{"formula": "InGaZnO₄ (amorphous, quench rate = 3 K/ps)", "case": "Zn atom (neighbours O at 1.93, 1.97, 2.09 and 2.19 Å; H at 1.82 Å; nearest metal In at 2.95 Å; 1.82 Å from the defect) at interstitial H (charge -1; as H on metal; nearest metals Zn at 1.8 Å, In at 2.0 Å, In at 2.4 Å, Ga at 2.7 Å and Ga at 2.7 Å)", "xc": "LAK on r²SCAN geometries", "remark": "such values missed their lab check; a learned potential made the glass; usually not the lowest form at this charge", "⁶⁷Zn NQCC (C_Q) [MHz]": -15.1, "quadrupolar asymmetry": 0.78}